First-principles data

| Compound | Case | Method | Remark | Result |
|---|---|---|---|---|
| the aqueous cleavage of the Si-N bond of Si(OH)3-NHSi(NH2)3 (a cluster model of silicon nitride) by HF2⁻ | 3 further explicit waters, etchant at 1 mol/L, associative path | ωB97M-V/SMD//B3LYP-D4 | this method missed its lab check; ωB97M-V's Si-N barriers are far below those from measured etch rates | gas-phase electronic part of the Gibbs energy barrier at 25 °C -30.1 kJ/mol; continuum solvation part of the Gibbs energy barrier at 25 °C 83.1 kJ/mol; zero-point part of the Gibbs energy barrier at 25 °C 2.0 kJ/mol; thermal enthalpy part of the Gibbs energy barrier at 25 °C -2.7 kJ/mol; entropic (-TΔS) part of the Gibbs energy barrier at 25 °C 5.3 kJ/mol |
| the aqueous cleavage of the Si-N bond of Si(NH2)2(OH)-NHSiH3 (a cluster model of silicon nitride) by HF with acetic acid | 3 further explicit waters, etchant at 1 mol/L, its parts already together, associative path | ωB97M-V/SMD//B3LYP-D4 | this method missed its lab check; probably overstates the barrier, as another protonated group would leave first; ωB97M-V's Si-N barriers are far below those from measured etch rates | gas-phase electronic part of the Gibbs energy barrier at 25 °C 40.1 kJ/mol; continuum solvation part of the Gibbs energy barrier at 25 °C -9.7 kJ/mol; zero-point part of the Gibbs energy barrier at 25 °C -11.0 kJ/mol; thermal enthalpy part of the Gibbs energy barrier at 25 °C -4.3 kJ/mol; entropic (-TΔS) part of the Gibbs energy barrier at 25 °C 10.8 kJ/mol |
| the aqueous cleavage of the Sn-O bond of Sn(OH)2F-OSn(OH)3 (a cluster model of SnO2) by acid hydrolysis with H3O⁺ | 3 further explicit waters, etchant at 1 mol/L, hydrolysis | ωB97M-V/SMD//B3LYP-D4 | this method missed its lab check; the metal has fewer neighbors than in many solids, so may react far more easily than its film; the metal may hold too few waters; ωB97M-V's barriers on metals are below measured ones; forms with a further bridge, which can be much lower, were left out | gas-phase electronic part of the Gibbs energy barrier at 25 °C 69.9 kJ/mol; continuum solvation part of the Gibbs energy barrier at 25 °C -22.2 kJ/mol; zero-point part of the Gibbs energy barrier at 25 °C 0.8 kJ/mol; entropic (-TΔS) part of the Gibbs energy barrier at 25 °C 4.5 kJ/mol |
| oxidation of the Si–H bond in SiF$_{3}$-H by ClO⁻ in water | stepwise oxidation mechanism, 3 additional explicit waters, etchant concentration 1 mol/L | ωB97M-V/SMD//B3LYP-D4 | this method missed its lab check; only the oxidant's O transfer was searched, and its Cl transfer may be much faster | gas-phase electronic part of the Gibbs energy barrier at 25 °C 133.4 kJ/mol; continuum solvation part of the Gibbs energy barrier at 25 °C -63.8 kJ/mol; zero-point part of the Gibbs energy barrier at 25 °C -5.0 kJ/mol; thermal enthalpy part of the Gibbs energy barrier at 25 °C -0.7 kJ/mol; entropic (-TΔS) part of the Gibbs energy barrier at 25 °C 3.5 kJ/mol |
| the aqueous cleavage of the Ge-O bond of Ge(GeH3)3-OGeH3 (a cluster model of germanium's native oxide) by HF | 3 further explicit waters, etchant at 1 mol/L, associative path | ωB97M-V/SMD//B3LYP-D4 | this method missed its lab check; rough, as its top isn't a saddle | gas-phase electronic part of the Gibbs energy barrier at 25 °C 202.2 kJ/mol; continuum solvation part of the Gibbs energy barrier at 25 °C -187.1 kJ/mol; zero-point part of the Gibbs energy barrier at 25 °C 3.6 kJ/mol; thermal enthalpy part of the Gibbs energy barrier at 25 °C 4.2 kJ/mol; entropic (-TΔS) part of the Gibbs energy barrier at 25 °C 44.0 kJ/mol |
| aqueous-phase rupture of the Si–N linkage in Si(CH$_{2}$SiH$_{3}$)(OH)$_{2}$-NHSiH$_{3}$, a cluster mimicking SiCN, by OH⁻ in the presence of N(CH$_{3}$)$_{4}$⁺ | explicit solvation by 3 extra waters, 1 molar etchant in preassociated form, associative channel | ωB97M-V/SMD//B3LYP-D4 | this method missed its lab check; ωB97M-V's Si-N barriers are far below those from measured etch rates | gas-phase electronic part of the Gibbs energy barrier at 25 °C 149.6 kJ/mol; continuum solvation part of the Gibbs energy barrier at 25 °C -89.9 kJ/mol; zero-point part of the Gibbs energy barrier at 25 °C -1.2 kJ/mol; thermal enthalpy part of the Gibbs energy barrier at 25 °C -7.0 kJ/mol; entropic (-TΔS) part of the Gibbs energy barrier at 25 °C 15.8 kJ/mol |
| Ge-Ge bond oxidation by ClO⁻ in water (Ge cluster model GeH(GeH$_{3}$)$_{2}$-GeH$_{3}$) | concerted oxidation with 3 additional explicit waters, etchant concentration 1 mol L⁻¹ | ωB97M-V/SMD//B3LYP-D4 | this method missed its lab check; only the oxidant's O transfer was searched, and its Cl transfer may be much faster; ωB97M-V's barriers for Ge and SiGe are far above those from measured etch rates | gas-phase electronic part of the Gibbs energy barrier at 25 °C -9.8 kJ/mol; continuum solvation part of the Gibbs energy barrier at 25 °C 66.1 kJ/mol; zero-point part of the Gibbs energy barrier at 25 °C 7.1 kJ/mol; thermal enthalpy part of the Gibbs energy barrier at 25 °C -1.1 kJ/mol; entropic (-TΔS) part of the Gibbs energy barrier at 25 °C 60.8 kJ/mol |
| Si–O bond cleavage in Si(OH)$_{2}$F-OSi(OH)$_{3}$ (a cluster model of SiO$_{2}$) by F⁻ in aqueous solution | no extra explicit H2O, [etchant] = 1 M, associative mechanism | ωB97M-V/SMD//B3LYP-D4 | this method missed its lab check; with so few waters the barrier may be far off | gas-phase electronic part of the Gibbs energy barrier at 25 °C 57.5 kJ/mol; continuum solvation part of the Gibbs energy barrier at 25 °C 12.3 kJ/mol; zero-point part of the Gibbs energy barrier at 25 °C -2.9 kJ/mol; thermal enthalpy part of the Gibbs energy barrier at 25 °C -1.3 kJ/mol; entropic (-TΔS) part of the Gibbs energy barrier at 25 °C 2.3 kJ/mol |